DFT results

Y2SiS [I41/amd] / SCAN+rVV10 / near-Fermi-level density of states (DOS, window half-width ≈ 0.2 eV) 0.169 states/eV per atom
ZrTe2 [R-3m], at 1.5 GPa / r²SCAN+D3(BJ) (remark: without LO-TO splitting) / highest-frequency Γ mode without LO–TO splitting 222 cm-1